Calculated properties

bare GaN(10-10), etch step *GaBr + HBr(g) → *GaBr-Br + H (on 1 N), where Br is shared with Ga (HBr splitting its H-Br bond; once the site has reacted with 1 HBr), 0.99 nm² cell / r²SCAN+rVV10 (remark: not checked against measurements) / adsorption energy before reaction (negative if bound): -0.82 eV
Ru(10-11) with one Ru atom 0.3 Å below the surface replaced by Sn / rev-vdW-DF2 (remark: this method missed its lab check on pure metals) / substitution energy (Sn taken from solid α-Sn, Ru returned to solid Ru): -1.53 eV / segregation energy (from the like site 4.4 Å deep, negative if this site is favored): -2.31 eV
amorphous In-Zn-O with In:Zn = 2:1, In atom (bonded to 5 O at 2.06 to 2.34 Å), defect-free, quenched sample 3 / LAK on r²SCAN geometries (remark: such values missed their lab check, which had only other elements; a learned potential made the glass) / quadrupole coupling C_Q of ¹¹⁵In: -239 MHz
amorphous In-Ga-O with In:Ga = 1:5, O atom (bonded to 1 In and 2 Ga; 3.19 Å from the defect) at an O vacancy holding one H (charge -1; as H on metal; the missing O was bonded to 3 Ga; nearest metals Ga at 1.6 Å, Ga at 1.8 Å, Ga at 2.5 Å, Ga at 3.4 Å and Ga at 3.6 Å) / HSE06 on r²SCAN geometries (remark: such values missed their lab check; a learned potential made the glass; metals trap two of the electrons, and in HSE06 such forms are almost never as stable as charge +1) / quadrupole coupling C_Q of ¹⁷O: 7.78 MHz